crystal; space group; functional; remark; bulk modulus [GPa]
W3NbC4; P-6m2; PET-OMat-S (machine-learned potential); -; 348
Ti3Ir2Ga3; P-62m; HSE06; -; 168
Ni3PtAl8; Pm-3m; PBEsol; -; 125
CaNi2Si2N; I4/mmm; HSE06; -; 141
LiVOsGe; F-43m; PET-MAD-S 1.6 (machine-learned potential); -; 176
HfSnPt2Se8; P2/m; rVV10; -; 40
ordered Fe2As0.5P0.5; Imma; PBEsol; "not the ground state; doubtful: it relaxed to a cell whose proportions differ from the given one's by over 8%"; 191
Mg2ScZrAu2In2; P-4m2; PBEsol; -; 92
SnPtS3Te; P3m1; HSE06+D3(BJ); -; 50
BaMgPt2Zn; I-4m2; HSE06; -; 74
Li2GeO3; Cc; PBEsol; -; 71
AgAuZnGeTe4; I-4; PET-MAD-S 1.6 (machine-learned potential); -; 47
Sn4S5; I4/m; PBEsol; -; 53
Ga2Se2S; Cm; PET-MAD-S 1.6 (machine-learned potential); -; 23
Ga3AlPN3; Pm; MACE-MPA-0 (machine-learned potential); -; 106
NbW3TiC5; P3m1; PET-OMat-S (machine-learned potential); -; 315
RbLi2OCl; P4/mmm; PBEsol; -; 33
Y2Rh2Sb; Immm; PBEsol; -; 122
Ga3AlAs2Sb2; R3m; GAM; -; 45
Ga2BP3; Cmc21; PBEsol; -; 106
TaNi4Al5; P4/mmm; PBEsol; -; 172
PoAlGaSe4; I-4; PBEsol; -; 22
ordered PbGe0.5Sn0.5; R-3m; LDA; -; 42
Hf2N2S; P-3m1; PBEsol; -; 181